Simulation summary

## Si(100)(2×1)-H (one H atop each dimer atom) with 3.4 Br per nm² substituted for H, lateral cell area of 1.18 nm²
r2SCAN+rVV10 results
remark: this method missed its lab check on level shifts
slab VBM vs. vacuum: -5.85 eV
absolute conduction band edge energy of the slab (vacuum scale): -4.46 eV

## Cu2O(100) with 5.6 bridging OH per nm² (a model of copper's native oxide), inhibitor layer of ethanol (bound by EtOH + OH* → C2H5O* + H2O), 1.43 nm² cell, 0.7 molecules per nm²
r2SCAN+rVV10 results
HOMO level of the slab relative to vacuum: -4.05 eV
lowest unoccupied state of the slab, referenced to vacuum: -2.90 eV

## α-cristobalite SiO2(101) with 4.9 single silanols per nm², etch step (*O)3SiH + HF(g) → (*O)3SiF + H2(g) (HF replacing H), 1.63 nm² cell
r2SCAN+rVV10 results
energy of the highest occupied state of the initial slab, referenced to vacuum: -8.08 eV
slab LUMO energy vs. vacuum before the reaction step: -1.38 eV
outward dipole moment of the cell at the TS relative to the unreacted surface: -0.19 e Å

## hydroxylated (-111) surface of monoclinic ZrO2, with 4.5 bridging OH groups per nm², full inhibitor layer of 3-hexyne (bound by hexyne + H* → C6H11*), 1.33 nm² slab cell, inhibitor loading 3.0 molecules/nm²
r2SCAN+rVV10 results
remark: sensitive to the site; this layer may not form
HOMO level of the slab relative to vacuum: -4.81 eV
lowest unoccupied state of the slab, referenced to vacuum: -1.77 eV

## F/Ge(100), coverage 12.5 F nm⁻², adsorbed on the clean p(2×2) buckled-dimer reconstruction, lateral cell area of 1.28 nm²
HSE06//r2SCAN+rVV10 results
remark: a rebuilt layer, which a real surface needn't reach; r2SCAN+rVV10 missed its lab check on level shifts
slab VBM vs. vacuum: -7.62 eV
absolute conduction band edge energy of the slab (vacuum scale): -6.06 eV

## (2×1)-reconstructed Si(001) slab with the remaining surface sites capped by H atoms, reaction SnH3* + H* → SnH2* + H2(g) (elimination from an adsorbed fragment; the group's H leaves with the other site's H) at the two atoms of one dimer (Ge-SnH3 and Ge-H), periodic cell with a 2.36 nm² cross section
r2SCAN+rVV10 results
remark: its k-points omit Γ, so the gap may be too wide
energy of the slab's highest occupied state with respect to vacuum prior to reaction: -5.38 eV
energy of the slab's lowest unoccupied state relative to the vacuum level before reaction: -3.40 eV

## HfO2(-111) in the monoclinic phase, hydroxylated, with 2.3 atop and 2.3 bridge-site OH per nm² and 1.5 OH per nm² exchanged for F, lateral cell area of 1.31 nm²
HSE06//r2SCAN+rVV10 results
slab VBM vs. vacuum: -7.83 eV
absolute conduction band edge energy of the slab (vacuum scale): -1.90 eV

## non-crystalline InGaZnO4 with an adsorbate-free surface, reaction MoO2Cl2 → MoO2Cl* + Cl* (dissociative adsorption), periodic cell with a 1.16 nm² cross section
r2SCAN+rVV10 results
remark: one patch of a glass that a learned potential made
energy of the slab's highest occupied state with respect to vacuum prior to reaction: -7.24 eV
energy of the slab's lowest unoccupied state relative to the vacuum level before reaction: -5.32 eV
outward dipole moment of the cell at the transition state relative to the unreacted surface: -0.28 e Å

## a-Si3N4 slab terminated by NH2 (4.3 nm⁻²) and NH (4.3 nm⁻²), inhibitor layer of methanethiol (bound by MeSH + NH2* → CH3S* + NH3), 1.16 nm² slab cell, inhibitor loading 0.9 molecules/nm²
r2SCAN+rVV10 results
remark: one patch of a glass that a learned potential made; the slab has a lower form; this layer may not form
HOMO level of the slab relative to vacuum: -4.72 eV
lowest unoccupied state of the slab, referenced to vacuum: -0.84 eV

## bare α-Al2O3(0001), etch step F2(g) → F (on 1 Al) + F (on 1 O) (F2 breaking its F-F bond), 1.37 nm² cell
r2SCAN+rVV10 results
energy of the highest occupied state of the initial slab, referenced to vacuum: -6.70 eV
slab LUMO energy vs. vacuum before the reaction step: -1.34 eV
dipole change Δμ per cell along the outward surface normal (adsorbed-product state minus starting surface): -0.42 e Å